| compound | system | functional | remark | result |
|---|---|---|---|---|
| a shorted capacitor of polar (Pca21) HfO2 (001) between Ti-ended TiN(111) electrodes | 8 cation planes thick, rock-salt TiN strained to fit the film, abrupt single-domain model, polarization counted from cubic fluorite, with 1/2 F added for each outermost cation at its top interface, polarized toward the top interface, at the interface that the polarization points away from | r2SCAN+rVV10 | not checked against measurements | interplanar distance from the film's interfacial cation layer to the nearest electrode plane 2.77 Å; electrode rumpling (first atomic layer) 0.17 Å; Bader charge per unit area of the electrode half nearer the interface 6.30 e/nm²; average atoms-in-molecules (AIM) charge q(O) of the film's outermost oxygen -1.40 e; Δz_max of the film's O beyond its outermost cations 1.67 Å |
| CH3CCHC adsorbed on Ir(100) | - | RPBE//rev-vdW-DF2 | the same calculation in rev-vdW-DF2 missed its lab check | formation energy referenced to gas-phase CH4 and H2 4.43 eV |
| a-SiO2 (4.1 OH/nm²) | band of the symmetric Si-Cl stretch of Cl bonded to Si (one mode per cell) at the reacting site after the step O-H* + SiHCl3 → O-SiHCl2* + HCl, computational cell 1.5 nm² in area | rev-vdW-DF2 | such values missed their lab check in r2SCAN+rVV10; one small patch, and a learned potential made the glass; the product may have lower forms; less sure, as it couples to atoms that were held | harm. freq. 484 1/cm |
| gallium phosphide | Hg_Ga, charge-state-specific ground-state geometry | r2SCAN | not checked against measurements | acceptor ionization energy (0/-1) 0.06 eV; pressure coefficient of the (0/-1) charge transition level with respect to the valence band edge -1 meV/GPa; pressure coefficient of the energy separation from the (0/-1) level up to the CBM -18 meV/GPa |
| hexagonal germanium dioxide | V_Ge–V_O, in the q = -2 charge state | r2SCAN | - | mean QTAIM charge q(O) of 2 atoms 4.8 Å from the centre of the defect -1.21 e; net Bader charge of one oxygen atom located 5.3 Å from the centre of the defect -1.27 e; net Bader charge of one germanium atom located 5.3 Å from the centre of the defect 2.56 e; net Bader charge of one germanium atom located 5.8 Å from the centre of the defect 2.49 e; net Bader charge of one oxygen atom located 6.3 Å from the centre of the defect -1.26 e; net Bader charge of one oxygen atom located 6.4 Å from the centre of the defect -1.23 e |
| solid In2(CH2SiMe3)4(dmae)2 (CH2SiMe3 has SMILES C[Si](C)(C)[CH2-]) | molecular crystal, space group C2/c, 2 formula units per primitive cell | rev-vdW-DF2 | - | average In–O bond length 2.228 Å; average In–C bond length 2.191 Å; average In–N bond length 2.583 Å; intermolecular d_min(H···H) 2.12 Å; minimum intermolecular C–H distance 2.80 Å; intermolecular d_min(C···C) 3.75 Å |
| SiH3SiH2SiH2 adsorbed on Si-terminated tetragonal MoSi2(112) precovered with 3.6 (Cp) per nm² | slab area 1.65 × 10⁻¹⁴ cm² per cell | r2SCAN+rVV10//rev-vdW-DF2 | the same calculation in rev-vdW-DF2 missed its lab check on clean surfaces; the layer rearranges into a higher form than its reference, and a lower one may exist; the search may have missed a lower arrangement of the layer; the clean surface's cell may differ in width | shift in adsorption energy vs. the clean surface (positive if weaker) 0.98 eV |
| hydroxylated hexagonal La2O3(0001), with 10.0 OH per nm² | F atom (in F5W; bonded to W; F-W 1.87 Å) of the adsorbed product of the step O-H* + WF6 → O-WF5* + HF, coverage 0.83 per nm² | PBEsol ΔSCF on r2SCAN+rVV10 geometries | not checked against measurements; one of several forms of this termination; the surface is metastable, as it has a lower form; the product may have lower forms; a little less sure, as it converged slowly | F 1s core-level shift (CLS) from the line of F bound to W in gas-phase WF6 -4.94 eV |
| clean β-Si3N4(10-10) slab | F atom (bonded to Si of the surface; one of 2 alike) of reacted WF6 (split into F4W (on N) and 2 × F (on Si)), θ = 0.76 nm⁻² | PBEsol ΔSCF on r2SCAN+rVV10 geometries | its lab check passed, but had no case like this; other products may be lower | BE(F 1s) relative to E_vac of the surface prior to adsorption (single-line experimental calibration) 692.03 eV |
| bcc Mo Σ3 (111)[1-10] symmetric tilt grain boundary containing Pt solute | solute coverage of one atom per 0.69 nm² | PBEsol | only its sign in r2SCAN was checked against measurements | free-surface minus interface segregation energy per solute atom (Rice-Wang, negative = embrittling), with the solute at its as-cleaved surface site 0.07 eV |
| bare 4H-SiC(11-20) | recoil ejection of C from the surface, PKA: C with 4 C–Si bonds to the surface, depth from topmost atom: 1.56 Å, E_PKA = 17.77 eV, direction: outward normal, cell: 1.07 nm², temperature: 0 K, one trajectory | r2SCAN molecular dynamics | - | net potential-energy increase ΔE_p after 37.7 fs 11.34 eV; net potential-energy increase ΔE_p after 45.92 fs 11.84 eV; net potential-energy increase ΔE_p after 58.26 fs 12.50 eV; net potential-energy increase ΔE_p after 72.76 fs 13.26 eV |
| otherwise H-covered diamond(110) | reaction H(g) + SiH3* → SiH2* + H2(g) (abstraction by a radical) at a surface C atom, a neighbouring C bears H, 1.07 nm² cell | rev-vdW-DF2//r2SCAN+rVV10 | r2SCAN+rVV10 missed its lab check on barriers; no saddle was found | max(E_j − E_i) over all states i and later states j of the reaction path, including the desorbed state 0.06 eV |
| amorphous indium gallium zinc oxide with an atomic ratio of In:Ga:Zn = 5:1:6 | In atom (bonded to 5 O; to 4 O without the defect; 2.86 Å from the defect) at an O vacancy holding two H (charge 0; as one H on metal and a hydroxyl; the missing O was bonded to 2 In and 1 Ga; nearest metals Ga at 1.9 Å, In at 2.3 Å, In at 2.5 Å, Zn at 3.2 Å and Zn at 3.8 Å) | HSE06 on r2SCAN geometries | such values missed their lab check, which had only other elements; a learned potential made the glass; it may ionize in a larger cell | C_Q (e²qQ/h) of ¹¹⁵In 164 MHz |
| gaseous LaCp2Br | name: bromobis(cyclopentadienyl)lanthanum | binary-encounter-Bethe (BEB) theory on Hartree-Fock orbitals with an ωB97M-V threshold | not checked against measurements | maximum total electron-impact ionization cross section 30.2 Å²; electron impact energy at maximum σ_ion 70 eV |
| gas-phase dissociation BMe2(hfac)⁺ → BMe2 + hfac⁺ (rearranged) | hfac: hexafluoroacetylacetonato | ωB97M-V//ωB97X-D3(BJ) | not checked against measurements | energy change on dissociation at 0 K 6.60 eV |
| amorphous In-Ga oxide (In:Ga = 1:2) | O atom (bonded to 1 In and 2 Ga; 3.41 Å from the defect) at interstitial H (charge -1; as a hydroxyl; nearest metals Ga at 2.4 Å, Ga at 2.6 Å, In at 2.6 Å, Ga at 2.7 Å and In at 3.0 Å) | HSE06 on r2SCAN geometries | such values missed their lab check; a learned potential made the glass; metals trap two of the electrons, and in HSE06 such forms are almost never as stable as charge +1 | nuclear quadrupole coupling constant C_Q of ¹⁷O 2.54 MHz |
| 1T-PtSe2 monolayer, free-standing, with adjacent upper-face and lower-face Se vacancies at minimum separation and one Y atom | - | r2SCAN+rVV10 | not checked against measurements; a trap on the path costs more to leave; leaving the opening costs more | penetration barrier through the sheet from the landing site 0.49 eV |
| amorphous gallium-zinc oxide (1:2 Ga:Zn) | Ga atom (bonded to 4 O; 3.73 Å from the defect) at an O vacancy holding one H (charge +1; as H on metal; the missing O was bonded to 1 Ga and 3 Zn; nearest metals Zn at 1.8 Å, Zn at 1.9 Å, Zn at 2.8 Å, Ga at 3.0 Å and Zn at 3.2 Å) | r2SCAN | not checked against measurements; a learned potential made the glass; includes a lasting rearrangement of the glass; without the cell's charged background, about 0.2 eV higher per unit of positive charge; with the core hole its sign may differ | ΔE_B(Ga 1s, initial state) with respect to the pristine-film Ga average -0.30 eV; Ga 1s binding energy shift without final-state effects, relative to the same atom in the absence of the defect 0.01 eV |
| F loss from HfF3* to give HfF2* and F* on the Si-terminated (210) facet of HfSi (axis convention b < c < a) | - | rev-vdW-DF2 | this method puts whole depositions too far uphill | reaction energy E_rxn, non-interacting separate adsorbates 0.71 eV |
| amorphous indium-gallium oxide (1:1 In:Ga) | In atom (with a share of the trapped electrons; neighbours O at 2.07, 2.09, 2.18 and 2.40 Å; nearest metal In at 2.66 Å; 2.68 Å from the defect) at interstitial H (charge -1; as a hydroxyl; nearest metals Ga at 2.3 Å, Ga at 2.6 Å, In at 2.6 Å, Ga at 2.6 Å and In at 2.7 Å) | LAK ΔSCF on r2SCAN geometries | not checked against measurements; a learned potential made the glass; metals trap two of the electrons, and in HSE06 such forms are almost never as stable as charge +1; includes a lasting rearrangement of the glass; without the cell's charged background, about 0.2 eV higher per unit of positive charge | E_B(In 3d) − ⟨E_B(In 3d, defect-free film)⟩ -0.53 eV |
| silicon | Pt_Si–S_Si, charge -2, C1 symmetry, local vibrational mode: the highest of 2, an asymmetric Si-S-Si stretch | r2SCAN | - | mode kinetic energy fraction on the defect S 0.51; mode KE fraction on one Si (2.11 Å from defect S) 0.26; mode KE fraction on one Si (2.10 Å from defect S) 0.18; fractional contribution to the mode kinetic energy from a Si atom in the neighbourhood of the defect 0.03; angle of the mode eigenvector to a ⟨111⟩ axis at the defect's sulfur atom 1 degrees |
| the gas-phase protolysis Rh(Me-amd)(CO)2 + N2H4 → Rh(NH2NH)(CO)2 + HMe-amd | HMe-amd: N,N'-dimethylacetamidine, Me-amd: N,N'-dimethylacetamidinate | transition-state theory with Eckart tunneling on ωB97M-V//ωB97X-D3(BJ) | this method missed its lab check on rates; overstated, as the saddle lies below the reactants | base-10 logarithm of the high-pressure-limit probability of reaction per collision at 100 °C -4.5; base-10 logarithm of the high-pressure-limit probability of reaction per collision at 200 °C -4.0; base-10 logarithm of the high-pressure-limit probability of reaction per collision at 300 °C -4.2; base-10 logarithm of the high-pressure-limit probability of reaction per collision at 400 °C -4.4 |
| amorphous gallium-zinc oxide (1:1 Ga:Zn) | Ga atom (bonded to 4 O; 2.86 Å from the defect) at an O vacancy holding two H (charge 0; as two H on metals; the missing O was bonded to 2 Ga and 1 Zn; nearest metals Ga at 1.7 Å, Ga at 2.9 Å, Ga at 3.1 Å, Zn at 3.6 Å and Ga at 3.7 Å) | r2SCAN | not checked against measurements; a learned potential made the glass; includes a lasting rearrangement of the glass; with the core hole its sign may differ | ΔE_B(Ga 1s, initial state) with respect to the pristine-film Ga average 0.63 eV; Ga 1s binding energy shift without final-state effects, relative to the same atom in the absence of the defect 0.22 eV |
| single V adatom on θ-TaN(0001), with a full layer of NH in the places of the next N | - | rev-vdW-DF2 | the same calculation in r2SCAN+rVV10 missed its lab check on metal adatoms; an idealized termination | adsorption energy referenced to the isolated gas-phase atom (negative if bound) -4.461 eV |